{"compound": "Si–Si bond cleavage in the silicon cluster model SiH(SiH3)(OH)-SiH3 by OH⁻ in the presence of N(CH3)4⁺ in aqueous solution", "system": "associative route in 1 M pre-associated etchant with 3 extra explicit solvent waters", "method": "PBE0-D3(BJ)/SMD//B3LYP-D4", "remark": "this method missed its lab check; the change with temperature is unreliable", "base-10 logarithm of the per-bond Eyring rate in s⁻¹ at 80 °C and a pre-associated etchant concentration of 1 mol L⁻¹": 4.2}
{"compound": "splitting of GaF2(H2O)-OGa(OH)2(H2O) (Ga2O3 model cluster) at the Ga–O bond by H2O2 (its O–O bond remaining unbroken) under aqueous conditions", "system": "3 additional explicit H₂O, etchant at 1 mol L⁻¹, path starting with binding of the new group at the metal center", "method": "PBE0-D3(BJ)/SMD//B3LYP-D4", "remark": "this method missed its lab check; the metal has fewer neighbors than in many solids, so may react far more easily than its film; the metal may hold too few waters; ωB97M-V's barriers on metals are below measured ones; forms with a further bridge, which can be much lower, were left out", "decadic logarithm of the Eyring–Polanyi rate per bond in s⁻¹ at 25 °C with etchant at 1 mol dm⁻³": 4.8}
{"compound": "the aqueous cleavage of the Zn-O bond of Zn(OH)(H2O)2-OZn(OH)(H2O)2 (a cluster model of an oxide of In, Ga, Zn or Sn, such as IGZO or ITO) by HF", "system": "3 further explicit waters, etchant at 1 mol/L, a path on which the metal first binds the new group", "method": "ωB97M-V/SMD//B3LYP-D4", "remark": "this method missed its lab check; the change with temperature is unreliable; the metal has fewer neighbors than in many solids, so may react far more easily than its film; the metal may hold too few waters; ωB97M-V's barriers on metals are below measured ones; forms with a further bridge, which can be much lower, were left out", "decadic logarithm of the Eyring–Polanyi rate per bond in s⁻¹ at 80 °C with etchant at 1 mol dm⁻³": 7.9}
{"compound": "the aqueous oxidation of the Si-Ge bond of Si(OH)3-GeH3 (a cluster model of SiGe) by peracetic acid with HF", "system": "3 further explicit waters, etchant at 1 mol/L, its parts already together, multistep oxidation", "method": "LC-ωPBE-D3(BJ)/SMD//B3LYP-D4", "remark": "this method missed its lab check; the change with temperature is unreliable; ωB97M-V's barriers for Ge and SiGe are far above those from measured etch rates", "base-10 logarithm of the per-bond Eyring rate in s⁻¹ at 80 °C and a pre-associated etchant concentration of 1 mol L⁻¹": -3.7}